Calculated properties

According to PBEsol + transition-state theory with r2SCAN vibrations, rhodium monosilicide (RhSi) (Pnma) (exactly stoichiometric) (remark: the same calculation in r2SCAN missed its lab check on diffusion in compounds; a lower path may exist) has an Arrhenius activation energy of the a-axis net-transport diffusion coefficient (not the tracer one) of Rh at 300 °C of 5.06 eV, a log10 of the mass-transport (non-tracer) diffusion coefficient of Rh along the a axis in cm²/s at 100 °C of -65.7, a log10 of the mass-transport (non-tracer) diffusion coefficient of Rh along the a axis in cm²/s at 300 °C of -42.2 and a log10 of the mass-transport (non-tracer) diffusion coefficient of Rh along the a axis in cm²/s at 400 °C of -35.6.

According to PBEsol + transition-state theory with r2SCAN vibrations, Rh2Si (Pnma) (exactly stoichiometric) (remark: the same calculation in r2SCAN missed its lab check on diffusion in compounds; a lower path may exist) has an Arrhenius activation energy of the a-axis net-transport diffusion coefficient (not the tracer one) of Rh at 300 °C of 3.23 eV, a log10 of the mass-transport (non-tracer) diffusion coefficient of Rh along the a axis in cm²/s at 100 °C of -44.2, a log10 of the mass-transport (non-tracer) diffusion coefficient of Rh along the a axis in cm²/s at 300 °C of -29.0 and a log10 of the mass-transport (non-tracer) diffusion coefficient of Rh along the a axis in cm²/s at 400 °C of -24.8.